First-principles data

When the etch step (*Si)Si(OH)3 + HF(g) → *SiH + SiF(OH)3(g) (HF breaking the last Si-Si back bond; once the site has reacted with 2 H2O) on mono-H-terminated Si(100)-(2×1) (one H bonded to each dimer atom) (in-plane supercell area: 1.18 nm2) is calculated with transition-state theory on HSE06-D3(BJ)//r²SCAN+rVV10 (remark: r2SCAN+rVV10 missed its lab check on barriers), the log10 of the rate per empty site in s⁻¹ for gas-phase reactant at 1 Torr crossing the barrier at 25 °C is -17.4, the log10 of the rate per empty site in s⁻¹ for gas-phase reactant at 1 Torr crossing the barrier at 250 °C is -8.8, the log10 of the rate per empty site in s⁻¹ for gas-phase reactant at 1 Torr crossing the barrier at 600 °C is -4.1, the log10 k_ads→TS (s⁻¹) at 25 °C, adsorbed state as reactant is -13.9, the log10 k_ads→TS (s⁻¹) at 250 °C, adsorbed state as reactant is -2.5 and the log10 k_ads→TS (s⁻¹) at 600 °C, adsorbed state as reactant is 3.6.

When the etch step (*O)SiF3 + NH3(g) → *OH + SiF3(NH2)(g) (NH3 breaking the last Si-O back bond; once the site has reacted with 2 HF) on a-SiO2 (4.1 OH/nm²) (reacting Si initially has nearest neighbors F at 1.56, 1.57 and 1.57 Å and O at 1.60 Å and loses its bond to the one at 1.60 Å, 1.45 nm² cell) is calculated with transition-state theory on r²SCAN+rVV10 (remark: this method missed its lab check on barriers; a higher saddle may lie on the way; one patch of a glass that a learned potential made; one site of one small amorphous model; the surface is metastable, as it has a lower form), the log10 reaction rate (s⁻¹ per free site, from gas, 1 Torr, 250 °C) is -6.2, the log10 reaction rate (s⁻¹ per free site, from gas, 1 Torr, 600 °C) is -3.1, the log10 of the elementary-step rate constant in s⁻¹ from the adsorbed state at T = 25 °C is -14.8, the log10 of the elementary-step rate constant in s⁻¹ from the adsorbed state at T = 250 °C is -2.8 and the log10 of the elementary-step rate constant in s⁻¹ from the adsorbed state at T = 600 °C is 3.6.